Computed values

Crystal; System; Theory; Remark; Result
an isolated pair of neutral As and Kr atoms; lowest electronic state found, head-on collision, by centre-of-mass energy; scalar-relativistic r2SCAN; not checked against measurements; "classical turning point at 1 eV 2.604 angstrom; classical turning point at 3 eV 2.095 angstrom; classical turning point at 10 eV 1.707 angstrom; classical turning point at 30 eV 1.413 angstrom; classical turning point at 100 eV 1.101 angstrom; classical turning point at 300 eV 0.837 angstrom"
N–Mg pair (neutral atoms, isolated); lowest-energy state found, zero impact parameter, as a function of c.m. collision energy; scalar-relativistic MP2; not checked against measurements; "classical turning point at 1 eV 1.610 angstrom; classical turning point at 3 eV 1.457 angstrom; classical turning point at 30 eV 0.944 angstrom; classical turning point at 100 eV 0.659 angstrom; classical turning point at 300 eV 0.4643 angstrom; classical turning point at 1000 eV 0.2885 angstrom"
an isolated pair of neutral Al and Pb atoms; lowest electronic state found, head-on collision, by centre-of-mass energy; scalar-relativistic PBE0; "not checked against measurements; lacks spin-orbit coupling, which matters here"; "classical turning point at 1 eV 1.998 angstrom; classical turning point at 3 eV 1.864 angstrom; classical turning point at 10 eV 1.627 angstrom; classical turning point at 30 eV 1.360 angstrom; classical turning point at 100 eV 1.068 angstrom"
N–Au pair (neutral atoms, isolated); lowest-energy state found, zero impact parameter, as a function of c.m. collision energy; scalar-relativistic LDA; not checked against measurements; "classical turning point at 1 eV 1.425 angstrom; classical turning point at 3 eV 1.371 angstrom; classical turning point at 10 eV 1.253 angstrom; classical turning point at 30 eV 1.090 angstrom; classical turning point at 100 eV 0.874 angstrom; classical turning point at 300 eV 0.676 angstrom"
Ti–Pt pair (neutral atoms, isolated); lowest-energy state found, zero impact parameter, as a function of c.m. collision energy; scalar-relativistic MP2; "not checked against measurements; lacks spin-orbit coupling, which matters here"; "classical turning point at 30 eV 1.285 angstrom; classical turning point at 100 eV 1.064 angstrom"
Ne–As pair (neutral atoms, isolated); lowest-energy state found, zero impact parameter, as a function of c.m. collision energy; scalar-relativistic r2SCAN; not checked against measurements; "classical turning point at 1 eV 2.186 angstrom; classical turning point at 3 eV 1.811 angstrom; classical turning point at 10 eV 1.378 angstrom; classical turning point at 30 eV 1.113 angstrom; classical turning point at 100 eV 0.868 angstrom; classical turning point at 300 eV 0.653 angstrom"
N–Cd pair (neutral atoms, isolated); lowest-energy state found, zero impact parameter, as a function of c.m. collision energy; scalar-relativistic CCSD(T); not checked against measurements; "classical turning point at 1 eV 1.870 angstrom; classical turning point at 3 eV 1.622 angstrom; classical turning point at 10 eV 1.366 angstrom; classical turning point at 30 eV 1.123 angstrom; classical turning point at 100 eV 0.857 angstrom; classical turning point at 300 eV 0.645 angstrom"
an isolated pair of neutral Si and Re atoms; lowest electronic state found, head-on collision, by centre-of-mass energy; scalar-relativistic LDA; "not checked against measurements; lacks spin-orbit coupling, which matters here"; "classical turning point at 1 eV 1.659 angstrom; classical turning point at 3 eV 1.605 angstrom; classical turning point at 10 eV 1.474 angstrom; classical turning point at 30 eV 1.282 angstrom; classical turning point at 100 eV 1.026 angstrom"
Nb–Ba pair (neutral atoms, isolated); lowest-energy state found, zero impact parameter, as a function of c.m. collision energy; scalar-relativistic CCSD(T); "not checked against measurements; less sure, as one determinant describes the pair poorly"; classical turning point at 1000 eV 0.712 angstrom
As–Lu pair (neutral atoms, isolated); lowest-energy state found, zero impact parameter, as a function of c.m. collision energy; scalar-relativistic PBE0; not checked against measurements; "classical turning point at 1000 eV 0.665 angstrom; classical turning point at 3000 eV 0.4878 angstrom"
Ag–Tl pair (neutral atoms, isolated); lowest-energy state found, zero impact parameter, as a function of c.m. collision energy; scalar-relativistic PBE0; "not checked against measurements; lacks spin-orbit coupling, which matters here"; "classical turning point at 1 eV 2.101 angstrom; classical turning point at 3 eV 1.988 angstrom; classical turning point at 10 eV 1.786 angstrom; classical turning point at 30 eV 1.555 angstrom; classical turning point at 100 eV 1.275 angstrom"
O–Na pair (neutral atoms, isolated); lowest-energy state found, zero impact parameter, as a function of c.m. collision energy; scalar-relativistic r2SCAN; not checked against measurements; "classical turning point at 1000 eV 0.2925 angstrom; classical turning point at 3000 eV 0.1641 angstrom"
an isolated pair of neutral Al and Zr atoms; lowest electronic state found, head-on collision, by centre-of-mass energy; scalar-relativistic LDA; not checked against measurements; "classical turning point at 1000 eV 0.507 angstrom; classical turning point at 3000 eV 0.3338 angstrom"
Ar–Pt pair (neutral atoms, isolated); lowest-energy state found, zero impact parameter, as a function of c.m. collision energy; scalar-relativistic LDA; not checked against measurements; "classical turning point at 300 eV 0.843 angstrom; classical turning point at 1000 eV 0.612 angstrom; classical turning point at 3000 eV 0.432 angstrom"
an isolated pair of neutral Ne and La atoms; lowest electronic state found, head-on collision, by centre-of-mass energy; scalar-relativistic r2SCAN; "not checked against measurements; r2SCAN's free La atom has a configuration that isn't the lowest in CCSD(T)"; "classical turning point at 1 eV 2.173 angstrom; classical turning point at 3 eV 1.901 angstrom; classical turning point at 10 eV 1.578 angstrom; classical turning point at 30 eV 1.271 angstrom; classical turning point at 100 eV 0.970 angstrom"
an isolated pair of neutral C and Kr atoms; lowest electronic state found, head-on collision, by centre-of-mass energy; scalar-relativistic ωB97M-V; not checked against measurements; "classical turning point at 1 eV 1.859 angstrom; classical turning point at 3 eV 1.598 angstrom; classical turning point at 10 eV 1.321 angstrom; classical turning point at 30 eV 1.085 angstrom; classical turning point at 100 eV 0.830 angstrom; classical turning point at 300 eV 0.592 angstrom"